{"compound": "bare m-HfO2(-111) surface", "system": "surface Hf atom (bonded to 6 O, and to O of the adsorbate; 1.3 Å below the adsorbate-free surface's top heavy atom) beside intact adsorbed iPrOH, coverage 0.76 per nm²", "method": "r2SCAN ΔSCF on r2SCAN+rVV10 geometries", "remark": "its lab check passed, but had no case like this; its calibration, in a metal, may not carry over; less sure for a transition metal in a compound", "E_B(Hf 4f7/2) (adsorbate-free surface E_vac = 0, calibrated to one experimental line) [eV]": 21.62}